| Compound | Symmetry | Theory | Lowest optical phonon at the zone centre (negative if imaginary) [cm⁻¹] |
|---|---|---|---|
| Ta2Co9Ni | P4/mmm | SevenNet-0 (machine-learned potential) | 79.75 |